Calculated properties

* Cu (space group Fm-3m, #225), under a constant hydrostatic pressure of 8 GPa, in tension along [100], other stresses relaxed, stress and strain counted from the hydrostatic state: r2SCAN (remark: past the first instability in r2SCAN) distance between the Cu-Cu neighbours that the load stretches most (at 10% tensile strain) 2.578 Å, distance between the Cu-Cu neighbours that the load stretches most (at 12.5% tensile strain) 2.605 Å, distance between the Cu-Cu neighbours that the load stretches most (at 15% tensile strain) 2.633 Å, distance between the Cu-Cu neighbours that the load stretches most (at 17.5% tensile strain) 2.662 Å, distance between the Cu-Cu neighbours that the load stretches most (at 20% tensile strain) 2.692 Å, distance between the Cu-Cu neighbours that the load stretches most (at 22.5% tensile strain) 2.723 Å